DFT results

Q: What does DFT-HSE06 give for a substitutional Y impurity at the In site in Ni3In [P63/mmc] (sublattice concentration 1/6) (remark: doubtful: it includes the strain energy of another functional's geometry)?
A: The substitution energy is -0.50 eV.

Task: estimate the MACE-MPA-0 (machine-learned potential) result for a substitutional Cd impurity at the Zn site (site 3 of 3) in Zn7Al [P-6m2] (sublattice concentration 1/21).
Answer: substitution energy 0.34 eV

Q: What does optB88-vdW give for a substitutional Ga impurity at the Pt site in Pt3In2 [P63/mmc] (sublattice concentration 1/24) (remark: doubtful: it includes the strain energy of another functional's geometry)?
A: The substitution energy is 0.49 eV.

Task: estimate the DFT-PBEsol result for Sc substituting for Ta in TaRuNiCu [Pmmm] (1 in 8).
Answer: substitution energy -0.60 eV

Q: What does DFT-PBEsol give for a substitutional Cd impurity at the Nb site in niobium monosulfide (NbS) [P3m1] (sublattice concentration 1/18)?
A: The substitution energy is 2.66 eV.

Q: What does DFT-HSE06 give for a substitutional Mo impurity at the Bi site (site 1 of 2) in La8SnBi4Te3 [R-3m] (sublattice concentration 1/8)?
A: The substitution energy is 6.12 eV.

Q: What does optB88-vdW give for Sb substituting for Cu in SrCu3O4 [Pm-3n] (1 in 12) (remark: doubtful: it includes the strain energy of another functional's geometry)?
A: The substitution energy is -0.57 eV.

Task: estimate the PET-OMat-S (machine-learned potential) result for S substituting for P in BaIr8P4 [P-1] (1 in 8).
Answer: substitution energy 1.22 eV

Task: estimate the r2SCAN+rVV10 result for a substitutional Sr impurity at the Cs site (5-fold site) in Cs3MnO3 [P1] (sublattice concentration 1/12) (remark: doubtful: it includes the strain energy of another functional's geometry).
Answer: substitution energy -0.66 eV

Task: estimate the DFT-HSE06 result for Si substituting for Ga in Sc2Ag3Ga2 [C2/m] (1 in 8).
Answer: substitution energy -0.01 eV

Task: estimate the DFT-HSE06 result for B substituting for C in RbCrC2O6 [R-3] (1 in 8).
Answer: substitution energy -0.75 eV

Q: What does BEEF-vdW give for a substitutional Zr impurity at the Ti site in CaTiSb2 [R-3m] (sublattice concentration 1/7) (remark: doubtful: it includes the strain energy of another functional's geometry)?
A: The substitution energy is -0.56 eV.